Simulation summary

formula, symmetry, case, method, remark, ionization energy [eV]
InSb3Se3Te3, -, 2D form, HSE06@PBE, doubtful, 5.45
TlAlPAs(11-20) surface, P3m1, 8.2 Å thick, optB88-vdW, -, 5.54